DFT results

* CuF3 (P6322), -2% biaxial strain in the (10-10) plane: PET-MAD-S 1.6 (machine-learned potential) energy relative to the unstrained structure 3.894 meV/atom, direction-averaged in-plane stress σip (positive for tension) -2.971 GPa
* Al3Ni5 (Cmmm, #65), (010) plane strained biaxially by +3%: CHGNet 0.3.0 (machine-learned potential) (remark: doubtful: it relaxed to a cell whose proportions differ from the given one's by over 8%) energy relative to the unstrained structure 10.85 meV/atom, direction-averaged in-plane stress σip (positive for tension) 4.609 GPa
* In2AuPd (P-3m1, #164), +3% biaxial strain parallel to (0001), zero out-of-plane strain: PET-OMat-S (machine-learned potential) energy relative to the unstrained structure 15.74 meV/atom, direction-averaged in-plane stress σip (positive for tension) 3.561 GPa
* ZrHfNbN3 (P3m1), -2.25% biaxial strain in the (0001) plane, other dimensions held: PET-OMat-S (machine-learned potential) energy relative to the unstrained structure 21.42 meV/atom, direction-averaged in-plane stress σip (positive for tension) -13.88 GPa
* Mg4SeTe3 (I-42m, #121), (001) plane strained biaxially by -1.6%: DFT-LDA energy relative to the unstrained structure 2.006 meV/atom, direction-averaged in-plane stress σip (positive for tension) -0.623 GPa
* CaSrO2 (I41/amd, #141), ε_[110] = -1.5%, uniaxial: GGA-PBEsol energy relative to the unstrained structure 1.736 meV/atom, stress along the uniaxial loading direction (positive for tension) -2.448 GPa
* In2NaI3 (Immm, #71), (010) plane strained biaxially by -1.5%: GGA-PBEsol energy relative to the unstrained structure 2.776 meV/atom, direction-averaged in-plane stress σip (positive for tension) -0.789 GPa
* Ag3TiF7 (R3m), -2% uniaxial strain along [11-20]: r²SCAN energy relative to the unstrained structure 0.837 meV/atom, stress along the uniaxial loading direction (positive for tension) -1.044 GPa
* AlBN2 (P-4m2), -0.75% biaxial strain in the (110) plane: PET-MAD-S 1.6 (machine-learned potential) energy relative to the unstrained structure 1.392 meV/atom, direction-averaged in-plane stress σip (positive for tension) -3.763 GPa
* Ga2AlPSb2 (P3m1), -2% biaxial strain in the (10-10) plane: PET-OMat-S (machine-learned potential) energy relative to the unstrained structure 7.570 meV/atom, direction-averaged in-plane stress σip (positive for tension) -2.273 GPa
* AlGaHgS3Se (P1, #1), (010) plane strained biaxially by -2%: SevenNet-l3i5 (machine-learned potential) energy relative to the unstrained structure 4.090 meV/atom, direction-averaged in-plane stress σip (positive for tension) -1.365 GPa
* NiIr4 (R-3m, #166), (0001) plane strained biaxially by -2%: PET-OMat-S (machine-learned potential) energy relative to the unstrained structure 24.98 meV/atom, direction-averaged in-plane stress σip (positive for tension) -15.10 GPa
* stannic sulfide (R-3m, #166), ε_[1-100] = +1.5%, uniaxial: optB88-vdW energy relative to the unstrained structure 1.649 meV/atom, stress along the uniaxial loading direction (positive for tension) 1.508 GPa
* W2S3Te (P3m1, #156), ε_[11-20] = -1%, uniaxial: rVV10 energy relative to the unstrained structure 1.226 meV/atom, stress along the uniaxial loading direction (positive for tension) -1.954 GPa
* post-perovskite calcium metastannate, ε_[100] = -2%, uniaxial: PET-OMat-S+D3(BJ) (machine-learned potential) energy relative to the unstrained structure 5.049 meV/atom, stress along the uniaxial loading direction (positive for tension) -6.662 GPa
* Ga3InN3As (Cm, #8), (010) plane strained biaxially by +1%: HISS energy relative to the unstrained structure 2.872 meV/atom, direction-averaged in-plane stress σip (positive for tension) 3.139 GPa
* GaIn4P3Sb2 (R3m, #160), (11-20) plane strained biaxially by -0.8%: GGA-PBEsol energy relative to the unstrained structure 1.110 meV/atom, direction-averaged in-plane stress σip (positive for tension) -0.836 GPa
* AlB5N6 (P3m1, #156), (0001) plane strained biaxially by +1.5%: r²SCAN energy relative to the unstrained structure 7.422 meV/atom, direction-averaged in-plane stress σip (positive for tension) 12.27 GPa
* Y2ScInN4 (Cmmm), -1.2% biaxial strain in the (001) plane: TM energy relative to the unstrained structure 5.008 meV/atom, direction-averaged in-plane stress σip (positive for tension) -4.673 GPa
* magnetite (Fe3O4) (Fd-3m), +3% uniaxial strain along [001]: SevenNet-0 (machine-learned potential) energy relative to the unstrained structure 2.621 meV/atom, stress along the uniaxial loading direction (positive for tension) 2.648 GPa
* HfGeO4 (I41/a), -1.2% uniaxial strain along [100]: GGA-PBEsol energy relative to the unstrained structure 1.464 meV/atom, stress along the uniaxial loading direction (positive for tension) -3.781 GPa
* hcp gold (P63/mmc, #194), ε_[11-20] = +1%, uniaxial: HSE (remark: doubtful: the k-mesh, or the interpolation on it, may be too coarse) energy relative to the unstrained structure -0.866 meV/atom, stress along the uniaxial loading direction (positive for tension) -0.044 GPa
* 4H-Ge (P63/mmc), -1.6% uniaxial strain along [11-20]: PET-OMat-S (machine-learned potential) energy relative to the unstrained structure 2.184 meV/atom, stress along the uniaxial loading direction (positive for tension) -1.804 GPa
* InSc3N4 (P4/mmm, #123), ε_[001] = +0.5%, uniaxial: GGA-PBEsol energy relative to the unstrained structure 0.249 meV/atom, stress along the uniaxial loading direction (positive for tension) 1.437 GPa
* D023 InPd3, (100) plane strained biaxially by -2%: r²SCAN energy relative to the unstrained structure 8.594 meV/atom, direction-averaged in-plane stress σip (positive for tension) -4.434 GPa
* Sc2AlN3 (I4/mmm), +0.75% uniaxial strain along [001]: GAM energy relative to the unstrained structure 0.389 meV/atom, stress along the uniaxial loading direction (positive for tension) 1.811 GPa
* InTlThF6 (P-6, #174), (0001) plane strained biaxially by +1.5%: r²SCAN energy relative to the unstrained structure 2.290 meV/atom, direction-averaged in-plane stress σip (positive for tension) 1.371 GPa
* Al2In2PAs3 (P3m1, #156), +2.4% biaxial strain parallel to (10-10), zero out-of-plane strain: GGA-PBEsol energy relative to the unstrained structure 13.35 meV/atom, direction-averaged in-plane stress σip (positive for tension) 3.425 GPa
* B2 PdAl (Pm-3m), -1.2% biaxial strain in the (001) plane: HSE (remark: doubtful: the k-mesh, or the interpolation on it, may be too coarse) energy relative to the unstrained structure 1.691 meV/atom, direction-averaged in-plane stress σip (positive for tension) -1.472 GPa
* wurtzite beryllium monoxide, (11-20) plane strained biaxially by +1.5%: DFT-LDA energy relative to the unstrained structure 4.630 meV/atom, direction-averaged in-plane stress σip (positive for tension) 7.506 GPa
* scheelite-type barium tungsten oxide, -3% biaxial strain parallel to (001), zero out-of-plane strain: r²SCAN energy relative to the unstrained structure 16.48 meV/atom, direction-averaged in-plane stress σip (positive for tension) -5.669 GPa
* rock salt magnesium selenide (Fm-3m, #225), ε_[111] = -1.5%, uniaxial: DFT-LDA energy relative to the unstrained structure 1.681 meV/atom, stress along the uniaxial loading direction (positive for tension) -1.687 GPa